PET-MAD-S 1.6+D3(BJ) (machine-learned potential) predicts that rhombohedral ordered AlSe$_{0.5}$S$_{0.5}$ (space group R3m, #160) (remark: without LO-TO splitting) has a highest phonon wavenumber at q = 0 (without LO–TO splitting) of 454 cm-1.
SevenNet-l3i5 (machine-learned potential) predicts that monoclinic ordered Sn$_{0.5}$Si$_{0.5}$O$_{2}$ (space group C2, #5) (remark: without LO-TO splitting) has a highest phonon wavenumber at q = 0 (without LO–TO splitting) of 1120 cm-1.
PET-MAD-S 1.6 (machine-learned potential) predicts that monoclinic Ge$_{7}$Si$_{5}$ (space group C2, #5) (remark: without LO-TO splitting) has a highest phonon wavenumber at q = 0 (without LO–TO splitting) of 460 cm-1.
GFN1-xTB (tight binding) predicts that Al2PAs (space group P-4m2) (on the lattice of Ga2PAs) (remark: without LO-TO splitting) has a highest phonon wavenumber at q = 0 (without LO–TO splitting) of 333 cm-1.